With optPBE-vdW, we obtain for a (1 0 0)-oriented surface of AsCuGeZr [P4/nmm, #129] (film 3.7 angstroms in thickness) (remark: doubtful: it includes the strain energy of another functional's geometry) a surface energy of 1.32 J/m².
With LDA, we obtain for a (1 0 0)-oriented surface of Ge2Ru2Yb [I4/mmm, #139] (film 6.3 angstroms in thickness) (remark: doubtful: it includes the strain energy of another functional's geometry) a surface energy of 2.06 J/m².
With SevenNet-0 (machine-learned potential), we obtain for a (1 1 0)-oriented surface of CoCuPt [P4mm, #99] (film 3.8 angstroms in thickness) a surface energy of 1.79 J/m².
Calculations on a (0001)-oriented surface of Mo2V2W [R-3m, #166] (film 4.4 angstroms in thickness) with r2SCAN yield a surface energy of 3.13 J/m².
With HISS, we obtain for the (10-10) surface of Y4PdAg2Ga [R-3m] (5.8 Å film) (remark: doubtful: it includes the strain energy of another functional's geometry) a surface energy of 1.19 J/m².
Calculations on a (10-10)-oriented surface of NiZn3Zr2 [P6_3/mmc, #194] (film 13.2 angstroms in thickness) with AM05 (remark: doubtful: it includes the strain energy of another functional's geometry) yield a surface energy of 2.09 J/m².
With HSE06, we obtain for the (110) surface of KTaN2 [I-42d] (8.2 Å film) a surface energy of 1.77 J/m².
Calculations on a (1 1 0)-oriented surface of Ir3Rh5 [P4/mmm, #123] (film 5.7 angstroms in thickness) with r2SCAN yield a surface energy of 2.83 J/m².
With HSE12s, we obtain for a (1 0 0)-oriented surface of Ga2YZn2 [P4/nmm, #129] (film 6.1 angstroms in thickness) (remark: doubtful: it includes the strain energy of another functional's geometry) a surface energy of 1.19 J/m².
With WC, we obtain for a (11-20)-oriented surface of Ba2H3I [P-3m1, #164] (film 11.1 angstroms in thickness) (remark: doubtful: it includes the strain energy of another functional's geometry) a surface energy of 0.40 J/m².
With PET-MAD-S 1.6 (machine-learned potential), we obtain for a (1 0 0)-oriented surface of CuIr2La2 [Immm, #71] (film 4.3 angstroms in thickness) a surface energy of 1.10 J/m².
Calculations on a (11-20)-oriented surface of Co2Hf3NiSi3 [P3m1, #156] (film 3.9 angstroms in thickness) with BEEF-vdW (remark: doubtful: it includes the strain energy of another functional's geometry) yield a surface energy of 1.76 J/m².
Calculations on a (0 0 1)-oriented surface of CaGeMg [Pnma, #62] (film 12.4 angstroms in thickness) with LDA (remark: doubtful: it includes the strain energy of another functional's geometry) yield a surface energy of 0.95 J/m².
With PBEsol, we obtain for the (100) surface of TiCoAl [I4mm] (5.6 Å film) a surface energy of 2.40 J/m².
With r2SCAN+rVV10, we obtain for a (0 0 1)-oriented surface of Pd2Te [I4/mmm, #139] (film 16.5 angstroms in thickness) a surface energy of 1.46 J/m².
With vdW-DF-cx, we obtain for a (1 1 0)-oriented surface of AlCoHfIr [F-43m, #216] (film 4.3 angstroms in thickness) (remark: doubtful: it includes the strain energy of another functional's geometry) a surface energy of 2.34 J/m².
With HSE06, we obtain for a (1 0 0)-oriented surface of AlGeSc [Cmcm, #63] (film 7.9 angstroms in thickness) (remark: doubtful: it includes the strain energy of another functional's geometry) a surface energy of 1.31 J/m².
With PBEsol, we obtain for a (0 1 0)-oriented surface of MgNiSi [Pnma, #62] (film 4.0 angstroms in thickness) a surface energy of 1.43 J/m².
With r2SCAN+rVV10, we obtain for the (100) surface of K3VO4 [I-42m] (5.6 Å film) a surface energy of 0.35 J/m².
Calculations on a (0 1 0)-oriented surface of AlF6In2 [C2/m, #12] (film 7.2 angstroms in thickness) with PBEsol yield a surface energy of 0.20 J/m².
Calculations on a (10-10)-oriented surface of NTi3 [R-3c, #167] (film 5.9 angstroms in thickness) with PET-MAD-S 1.6 (machine-learned potential) yield a surface energy of 2.61 J/m².
Calculations on the (100) surface of Pt7Ag4 [C2/m] (8.9 Å film) with HSE06 (remark: doubtful: it includes the strain energy of another functional's geometry) yield a surface energy of 1.30 J/m².
Calculations on a (0 0 1)-oriented surface of IrSiTe [P2_1/c, #14] (film 14.5 angstroms in thickness) with PET-OMAD-S+D3(BJ) (machine-learned potential) yield a surface energy of 1.78 J/m².
With PBEsol, we obtain for a (0 1 0)-oriented surface of Cd3S3Te2Zn2 [Cm, #8] (film 6.3 angstroms in thickness) a surface energy of 0.37 J/m².
With r2SCAN, we obtain for a (1 0 0)-oriented surface of CoLaSr [Cmcm, #63] (film 7.8 angstroms in thickness) (remark: doubtful) a surface energy of 0.59 J/m².
Calculations on a (0 0 1)-oriented surface of Bi2O6S [C2/c, #15] (film 3.9 angstroms in thickness) with MACE-MPA-0 (machine-learned potential) yield a surface energy of 0.38 J/m².
Calculations on the (001) surface of Ca3RhCu [Pmmn] (19.4 Å film) with optB88-vdW (remark: doubtful: it includes the strain energy of another functional's geometry) yield a surface energy of 0.71 J/m².
With SevenNet-l3i5 (machine-learned potential), we obtain for the (110) surface of UTi2O6 [C2/m] (6.8 Å film) a surface energy of 0.64 J/m².
With PBEsol, we obtain for a (1 0 1)-oriented surface of AgPdSn4 [P4/mmm, #123] (film 3.8 angstroms in thickness) a surface energy of 0.59 J/m².
With HSEsol, we obtain for a (1 1 0)-oriented surface of CuMgNiSc [F-43m, #216] (film 6.6 angstroms in thickness) (remark: doubtful: it includes the strain energy of another functional's geometry) a surface energy of 1.38 J/m².
Calculations on a (1 0 0)-oriented surface of Fe2Sn13 [P-1, #2] (film 13.6 angstroms in thickness) with PBEsol yield a surface energy of 0.49 J/m².
Calculations on a (0 1 0)-oriented surface of Fe2MnNi3 [Amm2, #38] (film 3.4 angstroms in thickness) with r2SCAN (remark: doubtful: it includes the strain energy of another functional's geometry) yield a surface energy of 2.05 J/m².